Computed values

Task: estimate the GGA-PBEsol result for YCo2SiP (I4mm, tetragonal).
Answer: energy of formation -1.0 eV/atom

Q: What does GGA-PBEsol give for AlN (F-43m)?
A: The mean lattice thermal conductivity at 300 K is 282.1 W/(m K) and the mean lattice thermal conductivity at 300 K with a single isotope of each element is 282.6 W/(m K).
Experiment gives AlN (wurtzite, P63mc) a thermal conductivity of 180 W/(m K) (ceramic).